Computed values

formula & method & remark & Hirshfeld charge on the W in the first product [e] \\
\hline
vapor-phase conversion of WO$_3$ and CO to WO$_2$ and CO$_2$ via oxygen transfer & ωB97X-D3(BJ) & spin-contaminated & 0.62 \\